{"compound": "CuP2YZn", "space_group": "No. 156", "method": "DFT (PBE)", "E_form [eV atom⁻¹]": -0.8}
{"compound": "NbW3", "space_group": "R-3m", "method": "DFT (r2SCAN)", "E_form [eV atom⁻¹]": -0.1}
{"compound": "Fe4PdRu", "space_group": "No. 67", "system": "m/n superlattice, m = 2, n = 2", "method": "MACE-MPA-0 (machine-learned potential)", "E_form [eV atom⁻¹]": 0.1}
{"compound": "PdPtSi2", "space_group": "Pmn21", "system": "2 + 2 superlattice", "method": "DFT (PBEsol)", "E_form [eV atom⁻¹]": -0.7}
{"compound": "SSe2Zn3", "space_group": "No. 119", "method": "WC", "remark": "doubtful: it includes the strain energy of another functional's geometry", "E_form [eV atom⁻¹]": -0.7}
{"compound": "ordered Hg0.5Mg0.25Zn0.25Se0.5Te0.5", "space_group": "No. 25", "system": "m/n superlattice, m = 2, n = 2", "method": "PET-OMAD-S (machine-learned potential)", "E_form [eV atom⁻¹]": -0.4}
{"compound": "AlInO3", "space_group": "No. 161", "method": "PW91", "remark": "doubtful: it includes the strain energy of another functional's geometry", "E_form [eV atom⁻¹]": -2.3}
{"compound": "Bi4O4STe", "space_group": "No. 123", "system": "m/n superlattice, m = 1, n = 1", "method": "PBE+D3", "remark": "doubtful: it includes the strain energy of another functional's geometry", "E_form [eV atom⁻¹]": -0.9}
{"compound": "Ag2MgSnY2", "space_group": "No. 156", "system": "m/n superlattice, m = 2, n = 2", "method": "PET-MAD-S 1.6 (machine-learned potential)", "E_form [eV atom⁻¹]": -0.4}
{"compound": "HfZrCN", "space_group": "P3m1", "method": "PET-OMat-S (machine-learned potential)", "E_form [eV atom⁻¹]": -1.3}
{"compound": "Bi2S3", "system": "isolated sheet", "method": "revPBE+D3(BJ)", "remark": "doubtful: it includes the strain energy of another functional's geometry", "E_form [eV atom⁻¹]": -0.5}
{"compound": "TiSiGe2", "space_group": "P-4m2", "system": "3 + 3 superlattice", "method": "DFT (r2SCAN)", "remark": "doubtful: it includes the strain energy of another functional's geometry", "E_form [eV atom⁻¹]": 0.2}
{"compound": "CdHgSTe", "space_group": "Pmm2", "method": "DFT (PBEsol)", "E_form [eV atom⁻¹]": -0.3}
{"compound": "vacancy-ordered double perovskite Cs2SnBr6", "space_group": "Fm-3m", "method": "MS2", "remark": "doubtful: it includes the strain energy of another functional's geometry", "E_form [eV atom⁻¹]": -1.4}
{"compound": "TaW3", "space_group": "No. 166", "method": "revPBE", "remark": "doubtful: it includes the strain energy of another functional's geometry", "E_form [eV atom⁻¹]": -0.1}
{"compound": "Pd2NiPtGe4", "space_group": "Pm", "system": "1 + 1 superlattice", "method": "DFT (PBEsol)", "E_form [eV atom⁻¹]": -0.5}
{"compound": "Ca2N", "space_group": "No. 166", "method": "DFT (r2SCAN)", "E_form [eV atom⁻¹]": -0.9}
{"compound": "ZrTiMo2N4", "space_group": "Pmm2", "system": "1 + 1 superlattice", "method": "DFT (LDA)", "E_form [eV atom⁻¹]": -1.3}
{"compound": "Ta2SnPbS4", "space_group": "P-6m2", "system": "2 + 2 superlattice", "method": "DFT (PBEsol)", "E_form [eV atom⁻¹]": -0.9}
{"compound": "Al2In2NPSb2", "space_group": "No. 156", "system": "m/n superlattice, m = 2, n = 2", "method": "DFT (PBEsol)", "E_form [eV atom⁻¹]": -0.1}
{"compound": "Re4S2Se5Te", "space_group": "P3m1", "method": "PBE+D3(BJ)", "E_form [eV atom⁻¹]": -0.1}
{"compound": "Ge4Ni2PdPt", "space_group": "No. 6", "system": "m/n superlattice, m = 1, n = 1", "method": "DFT (PBEsol)", "remark": "doubtful: it includes the strain energy of another functional's geometry", "E_form [eV atom⁻¹]": -0.4}
{"compound": "Ni2GeSi", "space_group": "Pmn21", "method": "DFT (PBE)", "E_form [eV atom⁻¹]": -0.4}
{"compound": "ordered Ba0.5Sr0.5ZrO3", "space_group": "No. 123", "method": "DFT (PBE)", "remark": "doubtful: it includes the strain energy of another functional's geometry", "E_form [eV atom⁻¹]": -3.3}